Computed values

When WS2:Ta ([Ta] = 10^19.47 cm⁻³, growth temperature 650 °C, anion share 0.3) is calculated with VASP (PBEsol), the log10 of the free hole concentration p in cm⁻³ is 18.95, the acceptor ionization energy EA is 0.110 eV, the log10 of the solubility limit in cm⁻³ is 20.71 and the thermodynamic supersaturation is -0.644 eV.
When a (120) slab of TiAs2-type HfSb2 is calculated with r2SCAN meta-GGA, the E_surf is 0.92 J/m^2.
When Hf2N2S [P6_3/mmc] is calculated with r2SCAN meta-GGA, the magnetic moment is 0.00 Bohr magnetons per atom.
When Cd4Ag [P-3m1] is calculated with r2SCAN+rVV10, the magnetic moment is 0.00 Bohr magnetons per atom.
We ran r2SCAN meta-GGA on NbAlCa2O6 [P2_1/c] and found that its high-frequency dielectric constant ε∞ (r2SCAN) is 4.24.
When B(CCC(F)(F)F)Cl2, 150 °C is calculated with our DFT code (PBE-D3), the reaction energy on oxide is -0.53 eV, the base-10 logarithm of the selectivity for oxide is -3.69 and the log10 of the saturation exposure for the hole, in Pa·s is 1.45.
When PtPdSi [Pnma] is calculated with r2SCAN meta-GGA, the mean atomic volume is 14.5 Å^3/atom.
We ran r2SCAN+rVV10 on the (10-11) surface of TlCd2Cl7 [R-3m] (remark: perhaps lowered by a distortion) and found that its E_surf is 0.18 J/m^2.
When BeCo3Si2 [P-3m1] is calculated with GGA-PBE, the largest local moment is 0.49 μB, the μ0M is 0.26 T, the unsigned degree of spin polarisation at EF is 67 % and the lowest energy among non-FM spin configurations, referenced to FM is 22 meV per magnetic atom.
We ran r2SCAN+rVV10 on a (0001) slab of PtBa2 [R-3m] and found that its E_surf is 0.27 J/m^2.
We ran GGA-PBEsol on the cation-first Al3InAsSb3/Ga3InSb4 interface with Ga3InSb4 under +0% strain and found that its absolute value of the barrier strain is 1.35 %.
When NbRuAs [P-62m] is calculated with r2SCAN meta-GGA, the ρ is 9.69 g/cm3, the E_hull (compound itself excluded from the hull) is 112 meV/atom, the E_coh is 5.68 eV atom⁻¹ and the Fermi-level density of states is 0.72 per eV per atom.